First-principles data

1. monoclinic ZrO2 (P21/c), interstitial Zr, charge -1, spin 1/2, about C1 symmetry, nucleus: Zr with 6 O at 2.13 to 2.48 Å and 2 Zr at 2.63 to 2.67 Å, part of the defect, 2.67 Å from the atom with the most spin: r²SCAN on HSE06 geometries (remark: not checked against measurements) quadrupole coupling eQVzz/h of ⁹¹Zr -53.4 MHz